Calculated properties

LDA gives Ti₂NbZn₃ (1 1 0) (space group P4/mmm, tetragonal) (film thickness 7.9 Å) a work function of 4.23 eV.
HSE06 predicts that SrCa₈Pd₆ (112̄0) (space group R3̄, rhombohedral) (film thickness 8.6 Å) has a work function of 2.91 eV.
r2SCAN predicts that the (100) surface of Fe3Pt2Ni (space group C2/m) (12.8 Å film) has a work function of 4.94 eV.
mBEEF gives a 2D form of Ta₃Mo₃S₅NSe₆ (widely separated impurity pair) (remark: doubtful) a work function of 6.16 eV.
r²SCAN+rVV10 predicts that the (001) surface of Ir2NiGe4 (space group C2/m) (11.1 Å film) has a work function of 4.83 eV.
r2SCAN predicts that rhodium monoarsenide (1 0 0) (space group Pnma, orthorhombic) (film thickness 11.2 Å) has a work function of 4.99 eV.
r2SCAN predicts that the (11-20) surface of In5Te2SeS2 (space group R-3m) (6.2 Å film) has a work function of 4.72 eV.
HSE06 gives lanthanum platinum borocarbide (1 0 0) (space group I4/mmm, tetragonal) (film thickness 9.6 Å) a work function of 4.18 eV.
HISS predicts that a slab model of the (001) surface of Pd₃AuSn (~9 Å thick, indexed on the ordered crystal's axes, outermost Sn replaced by In) has a work function of 4.88 eV.
HSE06 predicts that AgSn₂Bi (0 0 1) (space group Cmcm, orthorhombic) (film thickness 8.5 Å) (remark: doubtful) has a work function of 4.32 eV.
r²SCAN+D4 gives In₃Se₂ (101̄1) (space group R3̄m, rhombohedral) (film thickness 10.5 Å) a work function of 4.40 eV.
BEEF-vdW predicts that a slab model of the (101̄0) surface of CoAuSn₄ (approximately 8 Å thick, {211} in cubic notation) has a work function of 4.53 eV.
HSE06 gives AgIn₄ (0 0 1) (space group I4/m, tetragonal) (film thickness 4.9 Å) (remark: doubtful) a work function of 4.14 eV.
r2SCAN predicts that V₂MoMn (1 1 0) (space group Fm3̄m, cubic) (film thickness 10.4 Å) has a work function of 4.65 eV.
r2SCAN gives the (001) surface of BaPt4Si4 (space group I4/m) (4.6 Å film) a work function of 4.85 eV.
LDA predicts that a 2D form of Bi₃Te₄ (space group R3̄m, rhombohedral) (number of layers: 2) has a work function of 4.60 eV.
HISS predicts that La₂HfZrPt₂ (0 0 1) (space group Ibam, orthorhombic) (film thickness 9.3 Å) has a work function of 3.00 eV.
PBEsol predicts that Ti₃WNi₂ (1 0 1) (space group P4/mmm, tetragonal) (film thickness 11.7 Å) has a work function of 4.19 eV.
PBEsol predicts that a neutral In-on-Te antisite (site 3 of 5) in a sheet of InSb5Se4Te5 (30-atom cell) (remark: doubtful) has a work function of 4.28 eV.
HSEsol predicts that the (11-20) surface of Au3Zn (space group P-6m2) (8.7 Å film) has a work function of 4.76 eV.
HSE06 predicts that Hf₂NbGa (1 1 0) (space group P4/mmm, tetragonal) (film thickness 9.7 Å) has a work function of 4.39 eV.
HISS gives a slab model of the (001) surface of HfZrCuSi₄ (~7 Å thick, indexed on the ordered crystal's axes, outermost Cu replaced by Au) a work function of 4.51 eV.
PBEsol predicts that the (001) surface of VCr2Pt8 (space group Immm) (11.5 Å film) has a work function of 5.07 eV.
HSE06 gives V₂MoSi (1 1 0) (space group Ama2, orthorhombic) (film thickness 5.8 Å) a work function of 4.06 eV.
PBEsol gives LaPtGa₂Al (1 0 0) (space group Imm2, orthorhombic) (film thickness 8.5 Å) a work function of 3.94 eV.
r2SCAN predicts that YScSn (1 0 0) (space group P4/nmm, tetragonal) (film thickness 10.9 Å) has a work function of 3.42 eV.
r2SCAN gives TaCuZn₂ (1 1 0) (space group P4mm, tetragonal) (film thickness 4.0 Å) a work function of 4.08 eV.
BEEF-vdW gives Ta₄C₂N (112̄0) (space group R3̄m, rhombohedral) (film thickness 7.8 Å) a work function of 3.99 eV.
r²SCAN+D3(BJ) gives Ca₃Zn₂Ge₄ (0 1 0) (space group C2/m, monoclinic) (film thickness 4.2 Å) a work function of 3.22 eV.
r²SCAN+D3(BJ) gives the (001) surface of UTcC2 (space group Pnma) (11.0 Å film) a work function of 4.71 eV.
HSE06 predicts that AuAg₈ (1 0 0) (space group I4/mmm, tetragonal) (film thickness 4.3 Å) (remark: doubtful) has a work function of 4.07 eV.
r²SCAN+D3(BJ)-ATM gives Cu₂HgGeS₂Se₂ (1 1 0) (space group Fmm2, orthorhombic) (film thickness 14.0 Å) a work function of 5.03 eV.